Compound & Space group & System & Functional & Remark & Result \\
\hline
coherent, periodic (111) multilayer of perovskite-phase SrTiO3 and BaTiO3 & - & period of 3 + 1 cation planes, relaxed to zero stress, space group P1, axes apc ≤ bpc ≤ cpc & DFT (LDA) & not checked against measurements; the cell is polar, so this may be a frozen ferroelectric's response; omits the quantum motion that keeps real SrTiO3 non-polar & ionic polarization from formal charges 8.4 μC/cm² \\
low-density a-InGaZnO4 model with ρ = 4.75 g·cm⁻³ & - & Ga atom (bonded to 4 O; 3.57 Å from the defect) at an O vacancy holding one H (charge -1; as H on metal; the missing O was bonded to 2 In, 1 Ga and 1 Zn; nearest metals Ga at 1.7 Å, Zn at 2.6 Å, In at 2.6 Å, In at 3.0 Å and Zn at 3.4 Å) & HSE06 on r2SCAN geometries & such values missed their lab check; a learned potential made the glass; it may ionize in a larger cell; metals trap two of the electrons, and in HSE06 such forms are almost never as stable as charge +1; includes a lasting rearrangement of the glass & quadrupole coupling C_Q of ⁷¹Ga 20.0 MHz \\
acac adsorbed on Cu(111) & - & acac: acetylacetonate & optB88-vdW//rev-vdW-DF2 & the same calculation in rev-vdW-DF2 missed its lab check & formation energy (against CH4(g), H2O(g) and H2(g)) 4.75 eV \\
reaction Mo(N(CH3)2)3* → Mo(N(CH3)2)2* + N(CH3)2* on Si-terminated hexagonal MoSi2(10-11) & - & - & optB88-vdW//rev-vdW-DF2 & the same calculation in rev-vdW-DF2 missed its lab check; the saddle has no imaginary mode on a rigid slab & activation barrier from the adsorbed reactant 0.06 eV \\
the gas-phase reaction [GaMe2(NMe2)]2 → 2 GaMe2(NMe2) & - & - & a collision-limit estimate on ωB97M-V//PBE0-D3(BJ) & not checked against measurements & log10 of an upper bound on the high-pressure rate constant in s⁻¹ (200 °C) -0.1; log10 of an upper bound on the high-pressure rate constant in s⁻¹ (300 °C) 3.4; log10 of an upper bound on the high-pressure rate constant in s⁻¹ (400 °C) 5.8 \\
incoming H atom adsorbed on Mo(110) with 4.6 CN per nm² already on the surface & - & simulation cell of 1.75 nm² in the surface plane & rev-vdW-DF2 & this method missed its lab check on clean surfaces; the clean surface's cell may differ in width & change in adsorption energy from the clean surface (positive if weaker) 0.18 eV \\
H⁻ formation from gaseous SnH(NH2)2 by electron-induced ion-pair dissociation, leaving Sn(NH2)2⁺ & - & - & r2SCAN-D4//ωB97X-D3(BJ) & not checked against measurements & thermochemical threshold energy at 0 K 8.80 eV \\
Si vacancy with added H near the interface of SiO2 on Si(001) (model 3) & - & 3.4 Å deep in Si, measured from interface 1 & TASK & one site in one model; includes a wider rearrangement of the stack; the same calculation in HSE06 missed its lab check & transition level above valence band of Si (0/-1) 0.17 eV \\
one Se atom on defective freestanding ML h-BN (single V_N) & - & TS for traversing the defect, its two faces distinct once relaxed, one named upper by convention & rev-vdW-DF2 on r2SCAN+rVV10 geometries & - & net spin moment 1 μB \\
bare amorphous HfO2 & - & reaction HfCl4 → HfCl3* + Cl* (dissociative adsorption), 1.19 nm² cell & HSE06-D3(BJ)//r2SCAN+rVV10 & not checked against measurements; includes a rearrangement of the surface; one patch of a glass that a learned potential made & adsorption energy before reaction (negative if bound) -2.99 eV \\
Cl⁻ formation from gaseous TaCl3(NH2) by electron-induced ion-pair dissociation, leaving TaCl2(NH2)⁺ & - & - & r2SCAN-D4//ωB97X-D3(BJ) & not checked against measurements & thermochemical threshold energy at 0 K 7.77 eV \\
Al & Fm-3m, No. 225 & Ti on one Al site paired with F displaced from the center of a second, vacant Al site, separated by 4.19 Å, their lattice sites by 2.82 Å, no host atom adjacent to both, 3 Al around F, 108-site supercell & DFT-r2SCAN & - & change in the relaxation volume on pairing 0.4 Å³; largest displacement of a host atom 0.17 Å; Bader charge of Ti 0.90 e; shortest Ti-Al distance 2.79 Å; displacement of Ti off the lattice site 0.01 Å; Bader charge of F -1.05 e \\
an isolated pair of neutral As and Pd atoms & - & lowest electronic state found, head-on collision, by centre-of-mass energy & scalar-relativistic MP2 & not checked against measurements & distance of closest approach (at 1 eV) 1.769 Å; distance of closest approach (at 3 eV) 1.690 Å; distance of closest approach (at 10 eV) 1.540 Å; distance of closest approach (at 30 eV) 1.347 Å; distance of closest approach (at 100 eV) 1.107 Å; distance of closest approach (at 300 eV) 0.879 Å \\
amorphous SiBCN with 8 at.% H (Si28B24N54C8H10 model) & - & reaction B-C + H2O → B-OH + H-C of one molecule with one B-C bond, attack on B bonded to 2 N and 1 C, at one 1.59 Å bond chosen for a low-energy TS, the leaving C linked to 3 B and 1 Si with angles of 99°, 116° and 126° to that bond & r2SCAN on r2SCAN+rVV10 geometries & the same calculation in r2SCAN+rVV10 missed its lab check on reaction energies; the glass is a bond-switching model; this glass's gap and easiest reactions may be those of defects & reaction energy (from the free gas and the empty glass, negative if favourable) -1.65 eV \\
reaction between adsorbed NH2 and adsorbed O giving adsorbed NH and adsorbed OH on Si-terminated C49-TiSi2(021) (indexed with a < c < b) & - & - & harmonic transition-state theory on rev-vdW-DF2 & this method missed its lab check on barriers & log10 of the forward rate constant in s⁻¹ (200 °C, per site at unit coverages) 5.3; log10 of the forward rate constant in s⁻¹ (300 °C, per site at unit coverages) 6.6; log10 of the forward rate constant in s⁻¹ (400 °C, per site at unit coverages) 7.5; log10 of the backward rate constant in s⁻¹ (300 °C, per site at unit coverages) 10.6 \\
B-doped 3C-SiC (F-43m) with 3.7% of the Si sites substituted (1.8×10²¹ cm⁻³) & - & non-SOC calculation, ordered array of neutral impurities, host at its undoped r2SCAN lattice constants & TASK on r2SCAN geometries & the same calculation in HSE06 missed its lab check & calculated change in the band gap (undoped host with as many holes in jellium) 0.049 eV; optical effective mass (undoped host with as many holes in jellium) 0.682 m_e; unscreened plasma energy (undoped host with as many holes in jellium) 1.90 eV \\
gas-phase reaction GaH2Br → GaH + HBr & - & - & PBE0-D3(BJ) & - & magnitude of the transition state's imaginary frequency 668 cm-1; Ga-H distance in the transition state (breaking bond) 1.665 Å; Ga-Br distance in the transition state (breaking bond) 2.791 Å; Br-H distance in the transition state (forming bond) 1.765 Å \\
HfZrO4 & Pc, No. 7 & defect pair of an O interstitial and an O interstitial, polar orthorhombic phase, alternating Hf/Zr (001) layers, charge state +1, S = 1/2, approximately C1 symmetry & r2SCAN on HSE06 geometries & this charge is never the stable one & net spin on all the Hf atoms -0.01 electrons; net spin on all the O atoms 1.02 electrons; net spin on all the Zr atoms -0.01 electrons \\
WSi2 & I4/mmm & Mg on Si's site & DFT-r2SCAN & - & Bader charge of Mg 1.58 e; magnetic moment of Mg 0.0 μB; relaxation volume 4.8 Å³; shortest Mg-Si distance 2.58 Å; shortest Mg-W distance 2.66 Å \\
dissociative ionization of gas-phase PH2Br by electron impact to give PHBr⁺ + H + 2e⁻ & - & - & ωB97M-V//ωB97X-D3(BJ) & not checked against measurements & thermochemical threshold energy at 0 K 12.11 eV \\
Ir(acac)(CO)2 + HCl → IrH(acac)Cl(CO)2 (gas-phase oxidative addition) & - & acac: acetylacetonate & transition-state theory with Eckart tunneling on PW6B95-D3(BJ)//ωB97X-D3(BJ) & the same calculation in ωB97M-V missed its lab check on rates; may be far slower at low pressure & log10 of the rate constant in cm³ molecule⁻¹ s⁻¹ (100 °C, high-pressure limit) -24.8; log10 of the rate constant in cm³ molecule⁻¹ s⁻¹ (200 °C, high-pressure limit) -22.3; log10 of the rate constant in cm³ molecule⁻¹ s⁻¹ (300 °C, high-pressure limit) -20.6; log10 of the rate constant in cm³ molecule⁻¹ s⁻¹ (400 °C, high-pressure limit) -19.5 \\
wurtzite Al0.67Sc0.33N(0001) film sandwiched between two Pt(111) electrodes under short-circuit boundary conditions & - & 8 cation planes thick, ordered alloy with zigzag chains of the rarer cation, at -2% biaxial strain, fcc Pt strained to fit the film, abrupt single-domain model & LDA on r2SCAN+rVV10 geometries & the same calculation in r2SCAN+rVV10 missed its lab check; includes any change in the interface's bonding & change in the electron barrier on polarization switching (pointing away from the electrode minus toward it) -0.36 eV \\
gas-phase dissociative electron attachment e⁻ + PH2Et → PH2⁻ + C2H5 & - & - & CCSD(T)//ωB97X-D3(BJ) & not checked against measurements & thermochemical threshold energy at 0 K 1.70 eV \\
(2×1)-reconstructed Si0.5Ge0.5(100) surface with each dimer atom terminated by one chlorine atom & - & etch step (*Ge)2(*GeCl)SiCl + HCl(g) → (*Ge)2SiCl2 + *GeHCl (HCl breaking the Si-Ge dimer bond), cleavage of the 2.46 Å bond of the Si initially coordinated by Cl at 2.04 Å and Ge at 2.38, 2.39 and 2.46 Å, cell area 1.22 nm² & transition-state theory on rev-vdW-DF2//r2SCAN+rVV10 & r2SCAN+rVV10 missed its lab check on barriers; one random arrangement of the alloy & log10 of the rate of crossing the barrier in s⁻¹ (from the gas at 1 Torr, per free site, 25 °C) -19.9; log10 of the rate of crossing the barrier in s⁻¹ (from the gas at 1 Torr, per free site, 250 °C) -10.1; log10 of the rate of crossing the barrier in s⁻¹ (from the gas at 1 Torr, per free site, 600 °C) -4.8; log10 of the rate constant of crossing the barrier in s⁻¹ (from the adsorbed state, 25 °C) -13.2 \\
SiGe (F-43m) with P on 0.926% of the Si sites (2.2×10²⁰ cm⁻³) & - & ordered alloy, periodic array of neutral dopants, at the undoped r2SCAN lattice, no spin-orbit coupling & DFT-r2SCAN & not checked against measurements & number of free electrons per dopant 1 \\
amorphous SiO2 with 4.1 OH per nm² & - & reaction OH* + CF3C2H4SH → C3H4F3S* + H2O, 1.45 nm² cell & HSE06-D3(BJ)//r2SCAN+rVV10 & not checked against measurements; one patch of a glass that a learned potential made; the slab has a lower form & reaction energy (from the separated reactants to the adsorbed products) 0.21 eV; reaction energy (from the separated reactants to the separated products) 0.29 eV; desorption energy of the gaseous product 0.08 eV \\
fcc Cu (bottom) / fcc Rh (top) interface on (001) planes & - & listed from the bottom up, coherent, strained by up to 3.1%, close-packed rows parallel & DFT-r2SCAN & an idealized interface & net Bader charge per area of the lower Cu 1.4 e/nm²; net Bader charge per area of the upper Rh -1.4 e/nm² \\
initially clean Ir(111) after adsorption of 1.3 I atoms per nm² & - & removal of one surface atom as Ir(g), lateral cell area of 0.76 nm² & RPBE//r2SCAN+rVV10 & not checked against measurements; an upper bound & removal energy (at the easiest site found, with any ligands taken from the surface) 7.73 eV \\
the reaction CH3C(C)C(C)(CH3)O* → CH3C(C)C(CH3)O* + C* on Ru(0001) & - & - & r2SCAN+rVV10//rev-vdW-DF2 & the same calculation in rev-vdW-DF2 missed its lab check & activation barrier from the adsorbed reactant 0.74 eV \\
amorphous phase of In-Ga-Zn-O with 1:2:1 cation stoichiometry & - & Ga atom (bonded to 4 O at 1.82 to 1.94 Å), melt-quench model no. 3, without defects & LAK on r2SCAN geometries & such values missed their lab check; a learned potential made the glass & quadrupole coupling C_Q of ⁷¹Ga 20.2 MHz \\
Er-doped Pbcn HfO2 (6.25 cat.% Er) with compensating O vacancies on 1.56% of O sites & - & stress-free, Hf30Er2O63 SQS supercell, one configuration & DFT-PBEsol & not checked against measurements & energy relative to the polar Pca21 phase 86.5 meV per formula unit \\
beta-Si3N4 & - & defect pair of a Mg-on-Si substitution and a C-on-Si substitution, charge -2, atom: C with 3 N at 1.32 to 1.43 Å, part of the defect & r2SCAN ΔSCF & such values missed their lab check & initial-state part of the C 1s shift (relative to C on Si's site at charge 0) -1.87 eV \\